## Al$_3$Pt$_5$ (space group Pbam), +2.4% (001) biaxial strain
DFT-PBEsol results
longest Pt bond length in the first coordination shell: 3.354 Å
strain along the (001) plane normal: -2.732 %

## Pd$_3$Pt$_5$Si$_8$ (space group Pm), uniaxially strained by -2% along [001]
DFT-PBEsol results
longest Pt bond length in the first coordination shell: 2.887 Å
average transverse strain: 0.730 %

## CoFePt (space group Imm2), uniaxially strained by +1% along [010]
DFT-PBEsol results
longest Pt bond length in the first coordination shell: 2.624 Å
average transverse strain: -0.400 %

## Al$_3$Cu$_4$PtRu$_4$ (space group Cm), -1% (001) biaxial strain
DFT-PBE results
longest Pt bond length in the first coordination shell: 2.710 Å
strain along the (001) plane normal: 1.136 %

## Ni4Pt2Si3 (space group Amm2)
DFT-PBE results
longest Pt bond length in the first coordination shell: 2.432 Å

## Pt2PdNiSi4 (space group Pm), at 4 GPa
DFT-PBE results
longest Pt bond length in the first coordination shell: 2.881 Å
volume change: -2.247 %

## Fe$_2$NiPt (space group Pmmm), uniaxially strained by -1.2% along [010]
DFT-PBEsol results
longest Pt bond length in the first coordination shell: 2.619 Å
average transverse strain: 0.411 %

## Ge$_2$Pt$_3$ (space group Cmcm)
DFT-PBEsol results
longest Pt bond length in the first coordination shell: 2.924 Å

## Co$_2$PdPt (space group Cmmm), uniaxially strained by -1% along [001]
DFT-PBE results
longest Pt bond length in the first coordination shell: 2.683 Å
average transverse strain: 0.271 %

## FeNi$_4$Pd$_2$Pt (space group Pmm2)
DFT-PBEsol results
longest Pt bond length in the first coordination shell: 2.728 Å

## Mo$_2$PdPt$_3$ (space group Pmm2)
DFT-PBEsol results
longest Pt bond length in the first coordination shell: 2.799 Å

## Ni$_2$PdPtSi$_4$ (space group Pm), +2% (100) biaxial strain
DFT-PBE results
longest Pt bond length in the first coordination shell: 2.896 Å
strain along the (100) plane normal: -1.532 %

## Al$_2$NiPt (space group Pmn2$_1$)
DFT-PBE results
longest Pt bond length in the first coordination shell: 2.773 Å

## Pb$_7$Pt$_2$Sn (space group Cm), +0.5% (001) biaxial strain
DFT-PBEsol results
longest Pt bond length in the first coordination shell: 2.952 Å
strain along the (001) plane normal: -0.509 %

## FePdPt$_2$ (space group Pmmm)
DFT-PBEsol results
longest Pt bond length in the first coordination shell: 2.723 Å

## Pt2GeSi (space group Pm), at 6 GPa
DFT-PBEsol results
longest Pt bond length in the first coordination shell: 3.023 Å
volume change: -3.042 %